{"compound": "ScMnAu2", "space_group": "P4/mmm, no. 123", "method": "MACE-MPA-0 (machine-learned potential)", "remark": "not the ground state", "elastic stiffness constant C44 [GPa]": 55.38, "Hill-averaged Poisson ratio": 0.378, "speed of sound (longitudinal, polycrystalline) [km s⁻¹]": 3.330, "polycrystalline transverse sound velocity [km s⁻¹]": 1.474, "Debye temperature from elastic wave velocities [K]": 189.3}
{"compound": "BeTiIrAl", "space_group": "F-43m, no. 216", "method": "HSE06", "elastic stiffness constant C44 [GPa]": 146.7, "Hill-averaged Poisson ratio": 0.316, "speed of sound (longitudinal, polycrystalline) [km s⁻¹]": 5.939, "polycrystalline transverse sound velocity [km s⁻¹]": 3.081, "Debye temperature from elastic wave velocities [K]": 435.0}
{"compound": "In5P2As3", "space_group": "I-4m2, no. 119", "method": "PBEsol", "elastic stiffness constant C44 [GPa]": 37.51, "Hill-averaged Poisson ratio": 0.295, "estimated Vickers hardness (empirical correlation) [GPa]": 4.266, "speed of sound (longitudinal, polycrystalline) [km s⁻¹]": 4.290, "polycrystalline transverse sound velocity [km s⁻¹]": 2.314, "Debye temperature from elastic wave velocities [K]": 256.0}
{"compound": "BaCaNi2Si2", "space_group": "P4mm, no. 99", "method": "MACE-MPA-0 (machine-learned potential)", "remark": "doubtful: it relaxed to a cell whose proportions differ from the given one's by over 8%", "elastic stiffness constant C44 [GPa]": 22.08, "Hill-averaged Poisson ratio": 0.221, "speed of sound (longitudinal, polycrystalline) [km s⁻¹]": 3.941, "polycrystalline transverse sound velocity [km s⁻¹]": 2.360, "Debye temperature from elastic wave velocities [K]": 273.7}
{"compound": "CdIrLi2", "space_group": "I4/mmm, no. 139", "method": "PET-OMat-S (machine-learned potential)", "elastic stiffness constant C44 [GPa]": 45.94, "Hill-averaged Poisson ratio": 0.307, "speed of sound (longitudinal, polycrystalline) [km s⁻¹]": 3.628, "polycrystalline transverse sound velocity [km s⁻¹]": 1.915, "Debye temperature from elastic wave velocities [K]": 258.9}
{"compound": "Hg2BeSeTe2", "space_group": "P3m1, no. 156", "method": "PBEsol", "remark": "doubtful: the cell is unstable against strain in DFT", "elastic stiffness constant C44 [GPa]": 15.01, "Hill-averaged Poisson ratio": 0.404, "speed of sound (longitudinal, polycrystalline) [km s⁻¹]": 2.864, "polycrystalline transverse sound velocity [km s⁻¹]": 1.150, "Debye temperature from elastic wave velocities [K]": 126.8}
{"compound": "Hf2GaN", "space_group": "R3m, no. 160", "method": "MACE-MPA-0 (machine-learned potential)", "elastic stiffness constant C44 [GPa]": 85.92, "Hill-averaged Poisson ratio": 0.270, "speed of sound (longitudinal, polycrystalline) [km s⁻¹]": 4.551, "polycrystalline transverse sound velocity [km s⁻¹]": 2.557, "Debye temperature from elastic wave velocities [K]": 339.0}
{"compound": "Zr6IrSb2", "space_group": "P-62m, no. 189", "method": "MACE-MPA-0 (machine-learned potential)", "elastic stiffness constant C44 [GPa]": 71.26, "Hill-averaged Poisson ratio": 0.301, "speed of sound (longitudinal, polycrystalline) [km s⁻¹]": 4.706, "polycrystalline transverse sound velocity [km s⁻¹]": 2.508, "Debye temperature from elastic wave velocities [K]": 299.0}
{"compound": "NiRhF6", "space_group": "P-31c, no. 163", "method": "MACE-MPA-0 (machine-learned potential)", "elastic stiffness constant C44 [GPa]": 43.41, "Hill-averaged Poisson ratio": 0.171, "speed of sound (longitudinal, polycrystalline) [km s⁻¹]": 4.325, "polycrystalline transverse sound velocity [km s⁻¹]": 2.724, "Debye temperature from elastic wave velocities [K]": 387.2}
{"compound": "zinc indium selenide (ZnIn2Se4)", "space_group": "P-42m, no. 111", "method": "PET-OMat-S (machine-learned potential)", "elastic stiffness constant C44 [GPa]": 26.22, "Hill-averaged Poisson ratio": 0.274, "speed of sound (longitudinal, polycrystalline) [km s⁻¹]": 3.378, "polycrystalline transverse sound velocity [km s⁻¹]": 1.886, "Debye temperature from elastic wave velocities [K]": 205.0}
{"compound": "NiIrCu6", "space_group": "P4/mmm, no. 123", "method": "PET-OMat-S (machine-learned potential)", "elastic stiffness constant C44 [GPa]": 96.64, "Hill-averaged Poisson ratio": 0.363, "speed of sound (longitudinal, polycrystalline) [km s⁻¹]": 4.718, "polycrystalline transverse sound velocity [km s⁻¹]": 2.190, "Debye temperature from elastic wave velocities [K]": 320.0}
{"compound": "Li3PO4", "space_group": "I-42m", "method": "PET-OMat-S (machine-learned potential)", "elastic stiffness constant C44 [GPa]": 62.60, "Hill-averaged Poisson ratio": 0.254, "speed of sound (longitudinal, polycrystalline) [km s⁻¹]": 7.332, "polycrystalline transverse sound velocity [km s⁻¹]": 4.208, "Debye temperature from elastic wave velocities [K]": 648.5}
{"compound": "LiBrF6", "space_group": "R-3m, no. 166", "method": "PBEsol", "elastic stiffness constant C44 [GPa]": 3.30}
{"compound": "In2Ga2AsSb3", "space_group": "R-3m, no. 166", "method": "SevenNet-0 (machine-learned potential)", "elastic stiffness constant C44 [GPa]": 24.55, "Hill-averaged Poisson ratio": 0.349, "speed of sound (longitudinal, polycrystalline) [km s⁻¹]": 3.298, "polycrystalline transverse sound velocity [km s⁻¹]": 1.587, "Debye temperature from elastic wave velocities [K]": 180.9}
{"compound": "In4GaSb5", "space_group": "R-3m, no. 166", "method": "MACE-MPA-0 (machine-learned potential)", "elastic stiffness constant C44 [GPa]": 32.13, "Hill-averaged Poisson ratio": 0.328, "speed of sound (longitudinal, polycrystalline) [km s⁻¹]": 3.213, "polycrystalline transverse sound velocity [km s⁻¹]": 1.626, "Debye temperature from elastic wave velocities [K]": 179.4}
{"compound": "Sc3Ag3MnSe8", "space_group": "R-3m", "method": "PET-OMat-S (machine-learned potential)", "elastic stiffness constant C44 [GPa]": 1.48, "Hill-averaged Poisson ratio": 0.421}
{"compound": "MgZn5Se6", "space_group": "R3, no. 146", "method": "MACE-MPA-0 (machine-learned potential)", "elastic stiffness constant C44 [GPa]": 19.41, "Hill-averaged Poisson ratio": 0.316, "speed of sound (longitudinal, polycrystalline) [km s⁻¹]": 4.249, "polycrystalline transverse sound velocity [km s⁻¹]": 2.202, "Debye temperature from elastic wave velocities [K]": 253.2}
{"compound": "CoPtNi2Ag4", "space_group": "I4mm, no. 107", "method": "r2SCAN", "elastic stiffness constant C44 [GPa]": 58.59, "max. atomic spin moment ms [Bohr magnetons]": 2.238}
{"compound": "Hf3Zr3PtSb2", "space_group": "P-62m, no. 189", "method": "PET-OMat-S (machine-learned potential)", "elastic stiffness constant C44 [GPa]": 64.12, "Hill-averaged Poisson ratio": 0.328, "speed of sound (longitudinal, polycrystalline) [km s⁻¹]": 4.123, "polycrystalline transverse sound velocity [km s⁻¹]": 2.087, "Debye temperature from elastic wave velocities [K]": 249.5}
{"compound": "CaIn2SrCl6", "space_group": "R3, no. 146", "method": "PET-OMAD-S (machine-learned potential)", "elastic stiffness constant C44 [GPa]": 10.93, "Hill-averaged Poisson ratio": 0.346, "speed of sound (longitudinal, polycrystalline) [km s⁻¹]": 3.125, "polycrystalline transverse sound velocity [km s⁻¹]": 1.516, "Debye temperature from elastic wave velocities [K]": 161.5}
{"compound": "Mn2ZnGa", "space_group": "P4/mmm, no. 123", "method": "PET-OMat-S (machine-learned potential)", "elastic stiffness constant C44 [GPa]": 90.48, "Hill-averaged Poisson ratio": 0.227, "speed of sound (longitudinal, polycrystalline) [km s⁻¹]": 4.891, "polycrystalline transverse sound velocity [km s⁻¹]": 2.905, "Debye temperature from elastic wave velocities [K]": 402.2}
{"compound": "NbWCo10", "space_group": "P312, no. 149", "method": "SevenNet-0 (machine-learned potential)", "elastic stiffness constant C44 [GPa]": 58.54, "Hill-averaged Poisson ratio": 0.366, "speed of sound (longitudinal, polycrystalline) [km s⁻¹]": 5.444, "polycrystalline transverse sound velocity [km s⁻¹]": 2.506, "Debye temperature from elastic wave velocities [K]": 370.4}
{"compound": "SrNi2GaAl", "space_group": "I-4m2, no. 119", "method": "MACE-MPA-0 (machine-learned potential)", "elastic stiffness constant C44 [GPa]": 41.18, "Hill-averaged Poisson ratio": 0.301, "speed of sound (longitudinal, polycrystalline) [km s⁻¹]": 4.412, "polycrystalline transverse sound velocity [km s⁻¹]": 2.353, "Debye temperature from elastic wave velocities [K]": 297.5}
{"compound": "InGa2TiP4", "space_group": "P-42m, no. 111", "method": "PET-OMat-S (machine-learned potential)", "elastic stiffness constant C44 [GPa]": 33.12, "Hill-averaged Poisson ratio": 0.329, "speed of sound (longitudinal, polycrystalline) [km s⁻¹]": 5.075, "polycrystalline transverse sound velocity [km s⁻¹]": 2.565, "Debye temperature from elastic wave velocities [K]": 302.4}